Compound, Space group, Case, Method, Result
WMoO5, C2/c, -, vdW-DF-cx, density of states within about 0.4 eV of the Fermi energy 0.460 states/eV per atom
VOF, P4_12_12, -, LDA, net magnetic moment μ 0.67 Bohr magnetons per atom
NiPtFe4, Cmmm, -0.8% biaxial strain in the (001) plane, MVS, density of states within about 0.2 eV of the Fermi energy 0.840 states/eV per atom; degree of spin polarisation around EF -68.40 %; largest atomic spin magnetic moment 2.943 μ_B
C4H6Se4, P2_1/c, -, r2SCAN+D3(BJ), volume 12.9 A^3/atom
Ga2ZnY3, I4/mmm, -3% biaxial strain in the (001) plane, vdW-DF-cx, density of states within about 0.4 eV of the Fermi energy 0.609 states/eV per atom
CaCd3O4, Cmmm, +0.5% biaxial strain in the (001) plane, B1WC, calculated band gap Eg 1.35 eV
Pb5SiC4, Cm, -, PBEsol, volume 22.1 A^3/atom
PrFe2C2, I4/mmm, -, PET-OMat-S (machine-learned potential), bulk modulus 152 GPa